Calculations on the C-Hf pair (C$_{\mathrm{O}}$–Hf$_{\mathrm{Zr}}$) in monoclinic O$_2$Zr (charge +3, spin 1/2, on the O site with 3 Zr at a mean 2.09 Å, about C1 symmetry, nucleus: Zr with 7 O at 2.09 to 2.23 Å, 2.92 Å from the atom with the most spin) with HSE06 (remark: the isotropic part is numerically unsure by about 3 MHz; the isotropic part lacks core polarization) yield a ⁹¹Zr principal hyperfine coupling constant of smallest magnitude of -6.53 MHz, a ⁹¹Zr hyperfine interaction tensor eigenvalue of second-largest magnitude of -6.66 MHz and a zirconium-91 principal hyperfine coupling (largest in magnitude) of -12.1 MHz.